Computed values

- unsupported (101) nanosheet comprising 8 cationic layers of orthorhombic Pca21-ZrO2, c as the polar axis, uptake of 1 H2O per surface in a 37 Å² cell: one-shot HSE06 on r2SCAN+rVV10 orbitals and geometries (remark: not checked against measurements; includes the effect of the field from its faces' net charge; it may have no barrier to the lower form; only metastable) surface excess energy per unit area relative to the parent crystal and gaseous H2O at 0 K, averaged over both sides 0.990 J/m², formation energy relative to monoclinic P21/c bulk and gas-phase H2O at 0 K 348.8 meV per cation
- unsupported (011) nanosheet comprising 12 cationic layers of orthorhombic Pca21-Hf0.5Zr0.5O2, bulk P ∥ c, alternating Hf/Zr planes, unpassivated, faces labeled by P as cut: r2SCAN+rVV10 (remark: not checked against measurements; the film left that phase as it relaxed, and what it became depends on the search) slab energy in excess of the bulk crystal divided by the total area of both surfaces 1.811 J/m², E − E(bulk monoclinic P21/c) 391.8 meV per cation, difference in vacuum energy level, positively poled face minus negatively poled face 0.00 eV
- unsupported (101) nanosheet comprising 8 cationic layers of orthorhombic Pca21-HfO2, c as the polar axis, uptake of 5 H2O per surface in a 36 Å² cell: r2SCAN on r2SCAN+rVV10 geometries (remark: not checked against measurements; includes the effect of the field from its faces' net charge; it may have no barrier to the lower form; only metastable) surface excess energy per unit area relative to the parent crystal and gaseous H2O at 0 K, averaged over both sides -0.558 J/m², formation energy relative to monoclinic P21/c bulk and gas-phase H2O at 0 K -96.9 meV per cation
- a free-standing (001) film of 6 cation layers cut from θ (C2/m) Al2O3, indexed on a 11.8 × 2.9 × 5.6 Å cell, in-plane lattice relaxed, with areas as cut, bare: one-shot HSE06 on r2SCAN+rVV10 orbitals and geometries (remark: not checked against measurements; the film left that phase as it relaxed, and what it became depends on the search) slab energy in excess of the bulk crystal divided by the total area of both surfaces 1.853 J/m², energy relative to the bulk α (corundum, R-3c) phase 374.5 meV per cation